Simulation summary

According to scalar-relativistic LDA, a neutral Os atom interacting with a neutral Hg atom in vacuum (lowest electronic state found, relative to the separate atoms) (remark: not checked against measurements; lacks spin-orbit coupling, which matters here) has an interatomic potential at 2 Å of 2.959 eV, an interatomic potential at 2.2 Å of 0.430 eV, an interatomic potential at 2.4 Å of -0.522 eV and an interatomic potential at 2.6 Å of -0.786 eV.
According to scalar-relativistic PBE0, a neutral Lu atom interacting with a neutral Re atom in vacuum (lowest electronic state found, relative to the separate atoms) (remark: not checked against measurements) has an interatomic potential at 0.9 Å of 435.9 eV and an interatomic potential at 1 Å of 256.3 eV.
At the scalar-relativistic MP2 level, a neutral Re atom interacting with a neutral Os atom in vacuum (lowest electronic state found, relative to the separate atoms) (remark: not checked against measurements; lacks spin-orbit coupling, which matters here; far from CCSD(T), as second order isn't enough) shows an interatomic potential at 1.5 Å of 16.14 eV and an interatomic potential at 1.6 Å of 5.943 eV.